DFT results

We ran r2SCAN with HSE06 band edges on an interstitial Ru atom in o-hafnium oxide (No. 29) (remark: further charges may be stable) and found that its zero phonon line (hole capture at charge +1) is 3.49 eV, its relaxation energy (hole capture at charge +1) is 1.80 eV, its mean phonon energy (hole capture at charge +1) is 47 meV, its lower bound on the Huang Rhys factor (hole capture at charge +1) is 38.7, its classical barrier to nonradiative capture (hole capture at charge +1) is 0.40 eV and its emission peak if radiative (hole capture at charge +1) is 1.69 eV.

We ran r2SCAN with HSE06 band edges on Nb on Sn's site in SnNb2O6 (C2/c) (remark: further charges may be stable) and found that its zero phonon line (hole capture at charge +2) is 1.35 eV, its relaxation energy (hole capture at charge +2) is 0.66 eV, its mean phonon energy (hole capture at charge +2) is 85 meV, its classical barrier to nonradiative capture (hole capture at charge +2) is 0.18 eV, its emission peak if radiative (hole capture at charge +2) is 0.69 eV and its emission width at 300 K (hole capture at charge +2) is 0.58 eV.

We ran r2SCAN with HSE06 band edges on Hf on the Ba site in Hf3Ba2O8 (No. 12) and found that its zero phonon line (hole capture at charge 0) is 4.80 eV, its relaxation energy (hole capture at charge 0) is 0.91 eV, its mean phonon energy (hole capture at charge 0) is 46 meV, its classical barrier to nonradiative capture (hole capture at charge 0) is 4.17 eV, its emission peak if radiative (hole capture at charge 0) is 3.89 eV and its emission width at 300 K (hole capture at charge 0) is 0.57 eV.

When F on O's site in Ba4O3 (P-43m) is calculated with r2SCAN+rVV10 with HSE06 band edges, the zero phonon line (hole capture at charge 0) is 0.29 eV, the relaxation energy (hole capture at charge 0) is 0.06 eV, the emission peak if radiative (hole capture at charge 0) is 0.23 eV and the emission width at 300 K (hole capture at charge 0) is 0.13 eV.

When Al on the Ge site in alpha-germanium telluride (No. 160) is calculated with HSE, the zero phonon line (hole capture at charge -1) is 0.37 eV, the relaxation energy (hole capture at charge -1) is 0.09 eV, the emission peak if radiative (hole capture at charge -1) is 0.28 eV and the emission width at 300 K (hole capture at charge -1) is 0.16 eV.

When Sb on the Ba site in BaSbO2Cl (No. 63) is calculated with r2SCAN with HSE06 band edges (remark: further charges may be stable), the zero phonon line (hole capture at charge -1) is 2.85 eV, the relaxation energy (hole capture at charge -1) is 1.02 eV, the mean phonon energy (hole capture at charge -1) is 36 meV, the classical barrier to nonradiative capture (hole capture at charge -1) is 0.83 eV, the emission peak if radiative (hole capture at charge -1) is 1.84 eV and the emission width at 300 K (hole capture at charge -1) is 0.58 eV.

We ran r2SCAN with HSE06 band edges on F on the O site in Nb2CaO4 (No. 57) (site 4d at 0.49 0.64 0.25) (remark: further charges may be stable) and found that its zero phonon line (hole capture at charge 0) is 1.13 eV, its relaxation energy (hole capture at charge 0) is 0.84 eV, its mean phonon energy (hole capture at charge 0) is 30 meV, its lower bound on the Huang Rhys factor (hole capture at charge 0) is 28.1 and its classical barrier to nonradiative capture (hole capture at charge 0) is 0.03 eV.

We ran HSE on interstitial Mo in diamond cubic Si (Fd-3m) and found that its zero phonon line (electron capture at charge +1) is 0.78 eV, its relaxation energy (electron capture at charge +1) is 0.09 eV, its mean phonon energy (electron capture at charge +1) is 37 meV, its emission peak if radiative (electron capture at charge +1) is 0.69 eV and its emission width at 300 K (electron capture at charge +1) is 0.17 eV.

We ran r2SCAN with HSE06 band edges on interstitial In in In3GaP4 (P-43m) and found that its zero phonon line (electron capture at charge +2) is 0.94 eV, its relaxation energy (electron capture at charge +2) is 0.13 eV, its emission peak if radiative (electron capture at charge +2) is 0.80 eV and its emission width at 300 K (electron capture at charge +2) is 0.20 eV.

We ran r2SCAN with HSE06 band edges on W on the Y site in yttrium oxytungstate (No. 19) (site 4a at 0.02 0.1 0.47) and found that its zero phonon line (hole capture at charge +2) is 3.39 eV, its relaxation energy (hole capture at charge +2) is 0.81 eV, its mean phonon energy (hole capture at charge +2) is 76 meV, its lower bound on the Huang Rhys factor (hole capture at charge +2) is 10.6, its classical barrier to nonradiative capture (hole capture at charge +2) is 2.06 eV and its emission peak if radiative (hole capture at charge +2) is 2.58 eV.

We ran r2SCAN with HSE06 band edges on V on Al's site in α-Al2O3 (R-3c) and found that its zero phonon line (electron capture at charge +1) is 4.96 eV, its relaxation energy (electron capture at charge +1) is 1.21 eV, its mean phonon energy (electron capture at charge +1) is 95 meV, its emission peak if radiative (electron capture at charge +1) is 3.75 eV and its emission width at 300 K (electron capture at charge +1) is 0.82 eV.

We ran r2SCAN with HSE06 band edges on Nb on the Ti site in SnTiO4 (No. 109) (remark: further charges may be stable) and found that its zero phonon line (hole capture at charge 0) is 3.24 eV and its classical barrier to nonradiative capture (hole capture at charge 0) is 2.16 eV.

We ran r2SCAN+rVV10 with HSE06 band edges on the O self-interstitial in cadmium telluromolybdate (No. 113) and found that its zero phonon line (electron capture at charge -1) is 2.47 eV, its relaxation energy (electron capture at charge -1) is 1.67 eV, its mean phonon energy (electron capture at charge -1) is 56 meV, its lower bound on the Huang Rhys factor (electron capture at charge -1) is 29.9, its classical barrier to nonradiative capture (electron capture at charge -1) is 0.10 eV and its emission peak if radiative (electron capture at charge -1) is 0.81 eV.

We ran r2SCAN with HSE06 band edges on vanadium on the Y site in yttrium orthovanadate (No. 141) and found that its zero phonon line (electron capture at charge +1) is 2.32 eV, its relaxation energy (electron capture at charge +1) is 0.79 eV, its mean phonon energy (electron capture at charge +1) is 79 meV, its lower bound on the Huang Rhys factor (electron capture at charge +1) is 10.0, its classical barrier to nonradiative capture (electron capture at charge +1) is 0.75 eV and its emission peak if radiative (electron capture at charge +1) is 1.54 eV.

When a vacant H site in C12H16CaK2N12O16 (No. 12) (site 8j at 0.18 0.31 0.17) is calculated with r2SCAN+rVV10 with HSE06 band edges, the zero phonon line (electron capture at charge 0) is 4.26 eV.

When Hf on the Mg site in magnesium oxide is calculated with r2SCAN with HSE06 band edges, the zero phonon line (hole capture at charge +1) is 5.59 eV, the relaxation energy (hole capture at charge +1) is 1.28 eV, the mean phonon energy (hole capture at charge +1) is 80 meV, the lower bound on the Huang Rhys factor (hole capture at charge +1) is 16.0, the classical barrier to nonradiative capture (hole capture at charge +1) is 3.62 eV and the emission peak if radiative (hole capture at charge +1) is 4.31 eV.